{"formula": "dititanium carbide", "sg": "P-62m", "xc": "DFT (r2SCAN)", "cell volume per atom [Å³ per atom]": 11.6}
{"formula": "C15 Al2Pu", "case": "Hf substituting for Pu, 1 in 16", "xc": "DFT (r2SCAN)", "remark": "doubtful: the cell isn't fully relaxed", "net spin magnetic moment per cell [Bohr magnetons]": 5.998, "maximum atom-resolved spin moment [Bohr magnetons]": 5.141}
{"formula": "(111) Ir6Sc2B surface", "sg": "Fm-3m", "case": "9.2 Å film", "xc": "DFT (PBEsol)", "electron work function [eV]": 5.20}
{"formula": "Cu8Au3", "sg": "C2/m", "xc": "PET-OMat-S (machine-learned potential)", "ΔHf [eV atom⁻¹]": -0.04}